First-principles data

Calculations on Th(CO3)(TeO3) (space group P21/c) with r2SCAN yield a net moment of 0.00 μB/atom.
Calculations on Bi2PbCd (space group P-6m2) with PBEsol yield a net moment of 0.00 μB/atom.